Compound, Case, Functional, Remark, Result
bare Pd(111), "Cl atom (bonded to 3 Pd of the surface) of reacted SiCl4 (split into Cl3Si (on Pd) and Cl (on Pd)), coverage 0.95 per nm²", r²SCAN ΔSCF on r²SCAN+rVV10 geometries, not checked against measurements; other products may be lower, "ΔBE(Cl 2p3/2) vs. Cl bonded to Si in SiCl₄(g) (adsorbate-free surface work function Φ added) -3.44 eV; Cl 2p3/2 BE shift, initial-state part (adsorbate-free surface WF added, reference: Cl bonded to Si in gas-phase SiCl₄) 0.22 eV; electronic relaxation part of the work-function-corrected chlorine 2p3/2 XPS shift vs. Cl attached to Si in SiCl₄ vapour (Φ of the adsorbate-free surface added) -3.66 eV"
wurtzite ZnO(10-10) hydroxylated to 3.0 terminal and 3.0 bridging OH plus 3.0 adsorbed H₂O per nm², "Cl atom (in Cl3Zr; bonded to Zr; accepting an H bond from O; one of 3 alike) of the adsorbed product of the step O-H* + ZrCl4 → O-ZrCl3* + HCl, at a coverage of 0.75/nm²", PBEsol ΔSCF on r²SCAN+rVV10 geometries, not checked against measurements; the product may have lower forms, Cl 2p3/2 binding energy shift relative to Cl bonded to Zr in gas-phase ZrCl₄ -3.03 eV
"Si₀.₅Ge₀.₅(100) slab with one Si-bound OH and one Ge-bound H per dimer, alternating between the two sides of the row", "Cl atom (bonded to B; one of 3 alike) of intact adsorbed BCl3, at a coverage of 0.82/nm²", PBEsol ΔSCF on r²SCAN+rVV10 geometries, not checked against measurements; one random arrangement of the alloy, Cl 2p3/2 binding energy shift relative to Cl bonded to B in gas-phase BCl₃ -3.06 eV
pristine W(110), "Cl atom (in Cl2Nb; bonded to Nb, and to W of the surface; one of 2 alike) of reacted NbCl5 (split into Cl2Nb (on W) and 3 × Cl (on W)), at a coverage of 0.88/nm²", RPBE ΔSCF on r²SCAN+rVV10 geometries, not checked against measurements; other products may be lower, "ΔEB(Cl 2p3/2) + Φ(adsorbate-free surface), relative to the average over 5 Cl bonded to Nb in gaseous NbCl₅ -1.93 eV"
pristine Al(111), "Cl atom (in Cl5Si2; bonded to Si; one of 4 alike) of reacted Si2Cl6 (split into Cl5Si2 (on Al) and Cl (on Al)), at a coverage of 0.91/nm²", PBEsol ΔSCF on r²SCAN+rVV10 geometries, "not checked against measurements; other products may be lower; a charge-transfer final state, so the main line may lie higher", ΔBE(Cl 2p3/2) vs. Cl bonded to Si in Si₂Cl₆(g) (adsorbate-free surface work function Φ added) -2.45 eV
OH-terminated amorphous HfO₂ (6.7 OH nm⁻²), "Cl atom (bonded to Hf of the surface) of reacted WCl6 (split into Cl5W (on Hf and O) and Cl (on Hf)), at a coverage of 0.84/nm²", r²SCAN ΔSCF on r²SCAN+rVV10 geometries, "not checked against measurements; one small patch, and a learned potential made the glass; other products may be lower", "Cl 2p3/2 binding energy shift relative to Cl bonded to W in gas-phase WCl₆ -3.11 eV; Cl 2p3/2 CLS in the initial-state approximation, relative to Cl bonded to W in isolated WCl₆ molecules -2.67 eV; core-hole screening part of the Cl 2p3/2 CLS relative to Cl bonded to W in an isolated WCl₆ molecule -0.44 eV"
hydroxylated bixbyite In₂O₃(111) surface with 3.4 bridging OH groups per nm², "Cl atom (bonded to In of the surface) of reacted HfCl4 (split into Cl3Hf (on In and O) and Cl (on In)), at a coverage of 0.56/nm²", r²SCAN ΔSCF on r²SCAN+rVV10 geometries, not checked against measurements; other products may be lower, "Cl 2p3/2 binding energy shift relative to Cl bonded to Hf in gas-phase HfCl₄ -4.08 eV; Cl 2p3/2 CLS in the initial-state approximation, relative to Cl bonded to Hf in isolated HfCl₄ molecules -2.67 eV; core-hole screening part of the Cl 2p3/2 CLS relative to Cl bonded to Hf in an isolated HfCl₄ molecule -1.41 eV"
"ZrO₂(-111) (monoclinic, clean surface)", "Cl atom (bonded to 2 Zr of the surface) of reacted WCl6 (split into Cl5W (on O and Zr) and Cl (on Zr)), at a coverage of 0.75/nm²", PBEsol ΔSCF on r²SCAN+rVV10 geometries, not checked against measurements; other products may be lower, Cl 2p3/2 binding energy shift relative to Cl bonded to W in gas-phase WCl₆ -2.56 eV